Simulation summary

With LDA, we obtain for a (11-20)-cut slab of Zr4CSb2As (ca. 7 Å thick, outermost antimony exchanged for bismuth) a vacuum work function of 3.95 eV.
Calculations on an isolated sheet of Hf2STe3 (No. 12) (1L) with r2SCAN+SOC (remark: doubtful) yield a vacuum work function of 4.73 eV.
Calculations on the (110) surface of MnCo2Ga3 (P4/mmm) (5.9 Å film) with HSE06 (remark: doubtful) yield a vacuum work function of 4.37 eV.
Calculations on a (001) film of SrMg2Ag (about 13 Å thick, with Cd for the outermost Mg) with r2SCAN yield a vacuum work function of 3.60 eV.
Calculations on the MnFe2Ni(11-20) surface (No. 187) (4.9 Å thick film) with HSE06 (remark: doubtful) yield a vacuum work function of 3.88 eV.
Calculations on a (10-10)-cut slab of Au5Ag (~9 Å thick ({11-20} of the parent hexagonal lattice), outermost Au replaced by Mg) with HSE06 yield a vacuum work function of 3.25 eV.
Calculations on the Zr4N(110) surface (No. 64) (8.4 Å thick film) with HSE06 yield a vacuum work function of 2.93 eV.
With r2SCAN+SOC, we obtain for the Ir3Pt(110) surface (No. 123) (3.8 Å thick film) a vacuum work function of 5.75 eV.